Ti2MnPt2CuMg2 (space group P-4m2) by HSEsol → electronic density of states near the Fermi level (within about 0.2 eV) 0.299 states/eV per atom
AuCoCl3 (space group Cmc2_1) by HSE06+D3(BJ) → theoretical band gap 2.77 eV